Calculated properties

SrRaSTe (space group R3m), in the unit cell of BaSrSTe by PET-MAD-S 1.6+D3(BJ) (machine-learned potential) => G_Hill 19.38 GPa, E_VRH 51.30 GPa, elastic constant C11 71.19 GPa, elastic constant C12 31.16 GPa, elastic constant C13 42.18 GPa, elastic constant C33 62.74 GPa
Fe-Co-Ni compound Fe2Co3Ni4 (space group C2/m) by SevenNet-0 (machine-learned potential) => ΔH_f -0.02 eV atom⁻¹